Computed values

Q: What does DFT-PBEsol give for Ag4I3Cl (space group Pm-3m)?
A: The density is 6.940 g/cm³, the mean distance to the nearest neighbour is 2.938 Å, the lattice constant a is 5.875 Å, the mean distance from Cl to its 6 nearest neighbours is 2.938 Å and the mean distance from I to its 6 nearest neighbours is 2.938 Å.

Task: estimate the DFT-r2SCAN result for triclinic MgIn2Se2Te2 (space group P1, No. 1).
Answer: density 4.864 g/cm³, mean distance to the nearest neighbour 2.658 Å, lattice constant a 6.068 Å, lattice constant b 6.174 Å, lattice constant c 7.389 Å and mean distance from the In site to its 4 nearest neighbours 2.712 Å

Q: What does DFT-r2SCAN give for monoclinic Fr4Ag3AuS4 (space group C2/m, No. 12)?
A: The density is 5.969 g/cm³, the mean distance to the nearest neighbour is 2.784 Å, the lattice constant a is 15.86 Å, the lattice constant b is 7.243 Å, the lattice constant c is 9.033 Å and the β of the conventional cell is 124.3 °.

Q: What does DFT-r2SCAN give for hexagonal PtGa (space group P63/mmc, No. 194)?
A: The density is 13.04 g/cm³, the mean distance to the nearest neighbour is 2.572 Å, the lattice constant a is 3.768 Å, the lattice constant c is 5.486 Å and the mean distance from the Ga site to its 6 nearest neighbours is 2.572 Å.